First-principles data

formula & symmetry & case & method & remark & result \\
\hline
CaCo2O6 & P-31m & - & r2SCAN & - & frequency of the lowest Γ-point optical mode (negative values denote imaginary frequencies) -304.9 cm-1 \\
C6 Nb1 Ti1 W4 & P-6m2, hexagonal & - & PET-OMat-S (machine-learned potential) & - & frequency of the lowest Γ-point optical mode (negative values denote imaginary frequencies) 57.78 cm-1 \\
CdMgS$_3$Sn & P3m1 & - & r2SCAN+D3(BJ) & - & frequency of the lowest Γ-point optical mode (negative values denote imaginary frequencies) 60.67 cm-1; relative permittivity ε$_r$ (electronic contribution, averaged over directions) 9.385; n$_{avg}$ (long-wavelength limit, mean over directions) 3.063 \\
PSc$_2$Se & P6$_3$/mmc & - & HSE06 & - & frequency of the lowest Γ-point optical mode (negative values denote imaginary frequencies) 105.7 cm-1 \\
ZrCl4 & I-42m & - & HSE06+D3 & - & frequency of the lowest Γ-point optical mode (negative values denote imaginary frequencies) 50.94 cm-1 \\
AgBaMg$_2$Zn & I4mm & - & HSE06 & - & frequency of the lowest Γ-point optical mode (negative values denote imaginary frequencies) 78.76 cm-1 \\
NbPtSi2 & P4/nmm & on the lattice of NbNiSi2 & HSE06 & - & frequency of the lowest Γ-point optical mode (negative values denote imaginary frequencies) 62.25 cm-1 \\
Al$_4$NiPdRu$_4$ & Amm2 & -1.5% uniaxial strain along [001] & r2SCAN & - & frequency of the lowest Γ-point optical mode (negative values denote imaginary frequencies) -46.77 cm-1 \\
PtSSe & C2/m & +2.4% biaxial strain in the (100) plane, other dimensions held & HSE06+D3(BJ) & - & frequency of the lowest Γ-point optical mode (negative values denote imaginary frequencies) 102.2 cm-1 \\
hcp Ru & - & +3% uniaxial strain along [11-20] & LDA & - & frequency of the lowest Γ-point optical mode (negative values denote imaginary frequencies) 199.3 cm-1 \\
PbSSeSn$_2$Te & I4mm & - & r2SCAN & - & frequency of the lowest Γ-point optical mode (negative values denote imaginary frequencies) -58.67 cm-1 \\
AgCa$_8$Zn$_3$ & P422 & - & PBEsol & - & frequency of the lowest Γ-point optical mode (negative values denote imaginary frequencies) -34.28 cm-1 \\
Sn3Se4 & C2/m & - & PBEsol & - & frequency of the lowest Γ-point optical mode (negative values denote imaginary frequencies) 52.24 cm-1 \\
MoO$_{12}$Y$_6$ & R$\bar{3}$ & +3% uniaxial strain along [11-20], other dimensions held & r2SCAN & - & frequency of the lowest Γ-point optical mode (negative values denote imaginary frequencies) 88.33 cm-1; relative permittivity ε$_r$ (electronic contribution, averaged over directions) 4.434; n$_{avg}$ (long-wavelength limit, mean over directions) 2.106 \\
brookite TiO2 & Pbca & +4.5% shear strain between [100] and [001] & PBEsol & - & frequency of the lowest Γ-point optical mode (negative values denote imaginary frequencies) 111.9 cm-1 \\
Pb9Te2Se & C2/m & - & PBEsol & doubtful: it relaxed to a cell whose proportions differ from the given one's by over 8% & frequency of the lowest Γ-point optical mode (negative values denote imaginary frequencies) -29.12 cm-1 \\